DFT results

## Ba<sub>5</sub>In<sub>2</sub>Sn in Fmmm, No. 69, Si<sub>Sn</sub> defect, 1 in every 4 substituted
optPBE-vdW results
substitutional energy: 1.03 eV

## Mg<sub>2</sub>CdSe<sub>3</sub> in Cc, No. 9, (010) face, 19.0 Å thick film
LDA results
CBM depth below vacuum: 4.33 eV

## Ti<sub>4</sub>BiN<sub>2</sub>S in P-6m2, No. 187, (11-20) face, 6.4 Å thick film
r²SCAN results
surface energy γ: 1.43 J/m2

## Ca<sub>2</sub>RhN<sub>2</sub> in I4/mmm, No. 139, Ca<sub>Rh</sub><sup>0</sup> defect, 25-atom supercell
r²SCAN results
mean density of states in a window of roughly ±0.4 eV centred on E<sub>F</sub>: 0.582 states/eV per atom